DFT results

compound	symmetry	system	method	remark	result
ordered Mg0.8Zn0.2O	C2/m, monoclinic	(100) surface plane, film 12.9 angstroms in thickness	PBEsol	-	average distance from each atom to its closest neighbor 2.000 Å; film thickness (nucleus to nucleus) 11.94 Å; minimum nearest-neighbour distance 1.868 Å
ordered GaP0.5Sb0.5	P3m1, trigonal	(11-20) surface plane, film 6.2 angstroms in thickness	PBE	-	average distance from each atom to its closest neighbor 2.440 Å; film thickness (nucleus to nucleus) 4.915 Å; minimum nearest-neighbour distance 2.335 Å
gallia	-	(100) film, approximately 12 Å thick, with In on the outermost Ga sites	PBEsol	-	average distance from each atom to its closest neighbor 1.879 Å; vertical distance between the top and bottom atoms 10.51 Å; d_NN between a substituted site and the rest of the film 2.096 Å
ZnMg5O6	Cmmm, orthorhombic	(010) surface plane, film 12.7 angstroms in thickness	PBEsol	-	average distance from each atom to its closest neighbor 2.098 Å; film thickness (nucleus to nucleus) 10.71 Å; minimum nearest-neighbour distance 2.083 Å
In2CS	P3m1, trigonal	(11-20) surface plane, film 7.6 angstroms in thickness	PBEsol	-	average distance from each atom to its closest neighbor 2.235 Å; film thickness (nucleus to nucleus) 6.040 Å; minimum nearest-neighbour distance 2.092 Å
FeB-type titanium monosilicide	-	(100) surface plane, film 9.8 angstroms in thickness	PBE	-	average distance from each atom to its closest neighbor 2.462 Å; film thickness (nucleus to nucleus) 8.153 Å; minimum nearest-neighbour distance 2.384 Å
GaAgNBr	R3m, rhombohedral	(11-20) surface plane, film 6.6 angstroms in thickness	PBEsol	-	average distance from each atom to its closest neighbor 2.115 Å; film thickness (nucleus to nucleus) 6.831 Å; minimum nearest-neighbour distance 1.834 Å
beta′-ZnCu	-	(110) surface plane, film 8.2 angstroms in thickness	PBEsol	-	average distance from each atom to its closest neighbor 2.524 Å; film thickness (nucleus to nucleus) 6.502 Å; minimum nearest-neighbour distance 2.511 Å
CSi3	R3m, rhombohedral	(11-20) surface plane, film 8.2 angstroms in thickness	PBEsol	-	average distance from each atom to its closest neighbor 1.996 Å; film thickness (nucleus to nucleus) 8.000 Å; minimum nearest-neighbour distance 1.824 Å
delta-gallium(II) selenide	-	sheet, 1 layer thick	PBE+D3(BJ)	-	average distance from each atom to its closest neighbor 2.469 Å; vertical distance between the top and bottom atoms 4.834 Å; unit-cell edge length a 3.777 Å
Al3P2As	Imm2, orthorhombic	(010) surface plane, film 11.7 angstroms in thickness	PBEsol	-	average distance from each atom to its closest neighbor 2.360 Å; film thickness (nucleus to nucleus) 10.18 Å; minimum nearest-neighbour distance 2.330 Å
L10 NiFe	-	(110) surface plane, film 3.5 angstroms in thickness	PBEsol	-	average distance from each atom to its closest neighbor 2.392 Å; film thickness (nucleus to nucleus) 1.692 Å; minimum nearest-neighbour distance 2.369 Å
VGaC2	P63mc, hexagonal	(11-20) surface plane, film 8.3 angstroms in thickness	PBEsol	-	average distance from each atom to its closest neighbor 1.893 Å; film thickness (nucleus to nucleus) 6.838 Å; minimum nearest-neighbour distance 1.805 Å
CdI2-type MgBr2	P-3m1	sheet, 2 layers	PBE+D3(BJ)	-	average distance from each atom to its closest neighbor 2.672 Å; vertical distance between the top and bottom atoms 9.325 Å; mean layer spacing 6.296 Å
W2Ti	Fmmm, orthorhombic	(100) surface plane, film 6.3 angstroms in thickness	PBEsol	-	average distance from each atom to its closest neighbor 2.599 Å; film thickness (nucleus to nucleus) 4.811 Å; minimum nearest-neighbour distance 2.574 Å
InCa	I4/mmm, tetragonal	(100) surface plane, film 3.6 angstroms in thickness	PBEsol	-	average distance from each atom to its closest neighbor 3.054 Å; film thickness (nucleus to nucleus) 3.161 Å; minimum nearest-neighbour distance 2.855 Å
TiPdSi2	P21/m	(010) surface, 3.5 Å film	PBEsol	-	average distance from each atom to its closest neighbor 2.454 Å; film thickness (nucleus to nucleus) 2.173 Å; minimum nearest-neighbour distance 2.316 Å
InTi2N3	P-3m1, trigonal	(10-10) surface plane, film 10.6 angstroms in thickness	PBEsol	-	average distance from each atom to its closest neighbor 1.986 Å; film thickness (nucleus to nucleus) 10.16 Å; minimum nearest-neighbour distance 1.794 Å
PbCd2S3	Imm2	(100) surface, 6.3 Å film	PBEsol	-	average distance from each atom to its closest neighbor 2.540 Å; film thickness (nucleus to nucleus) 4.715 Å; minimum nearest-neighbour distance 2.483 Å
Ga3InP2As2	Cm, monoclinic	(010) surface plane, film 6.0 angstroms in thickness	PBEsol	-	average distance from each atom to its closest neighbor 2.389 Å; film thickness (nucleus to nucleus) 4.525 Å; minimum nearest-neighbour distance 2.319 Å
orthorhombic platinum monosilicide	-	(010) surface plane, film 7.2 angstroms in thickness	PBEsol	-	average distance from each atom to its closest neighbor 2.372 Å; film thickness (nucleus to nucleus) 5.377 Å; minimum nearest-neighbour distance 2.344 Å
CuAuZr2Hf2	C2/m, monoclinic	(100) surface plane, film 5.6 angstroms in thickness	PBEsol	-	average distance from each atom to its closest neighbor 2.768 Å; film thickness (nucleus to nucleus) 3.405 Å; minimum nearest-neighbour distance 2.725 Å
elemental antimony	-	(0001) film, approximately 11 Å thick, with As on the outermost Sb sites	PBEsol	-	average distance from each atom to its closest neighbor 2.842 Å; vertical distance between the top and bottom atoms 8.446 Å; d_NN between a substituted site and the rest of the film 2.807 Å
WTa2CN2	Amm2, orthorhombic	(010) surface plane, film 9.2 angstroms in thickness	PBE	-	average distance from each atom to its closest neighbor 2.036 Å; film thickness (nucleus to nucleus) 8.107 Å; minimum nearest-neighbour distance 1.979 Å
ordered Zr0.5Ti0.5Si2	Pmmn, orthorhombic	(010) surface plane, film 3.6 angstroms in thickness	LDA	-	average distance from each atom to its closest neighbor 2.447 Å; film thickness (nucleus to nucleus) 2.968 Å; minimum nearest-neighbour distance 2.278 Å
β-cobalt monoaluminide	-	(110) surface plane, film 11.9 angstroms in thickness	LDA	-	average distance from each atom to its closest neighbor 2.389 Å; film thickness (nucleus to nucleus) 10.11 Å; minimum nearest-neighbour distance 2.343 Å
CaF2-type nickel disilicide	-	(111) surface plane, film 12.4 angstroms in thickness	PBEsol	-	average distance from each atom to its closest neighbor 2.315 Å; film thickness (nucleus to nucleus) 10.68 Å; minimum nearest-neighbour distance 2.297 Å
MoSi2-type AlCr2	-	(110) surface plane, film 8.3 angstroms in thickness	PBEsol	doubtful	average distance from each atom to its closest neighbor 2.327 Å; film thickness (nucleus to nucleus) 6.607 Å; minimum nearest-neighbour distance 2.193 Å
rock-salt zirconium mononitride	-	(001) surface plane, film 9.2 angstroms in thickness	PBE	-	average distance from each atom to its closest neighbor 2.217 Å; film thickness (nucleus to nucleus) 6.962 Å; minimum nearest-neighbour distance 2.133 Å
silver(I) sulfide	Cmcm, orthorhombic	(010) surface plane, film 3.7 angstroms in thickness	PBE	-	average distance from each atom to its closest neighbor 2.397 Å; film thickness (nucleus to nucleus) 2.680 Å; minimum nearest-neighbour distance 2.396 Å
ordered NiGe0.5Si0.5	Pmn21, orthorhombic	(010) surface plane, film 5.3 angstroms in thickness	PBEsol	-	average distance from each atom to its closest neighbor 2.321 Å; film thickness (nucleus to nucleus) 4.475 Å; minimum nearest-neighbour distance 2.267 Å
PtSnSe4	P2/m, monoclinic	sheet, 1 layer thick	r2SCAN+rVV10	-	average distance from each atom to its closest neighbor 2.551 Å; vertical distance between the top and bottom atoms 3.010 Å; unit-cell edge length a 3.758 Å; b 6.494 Å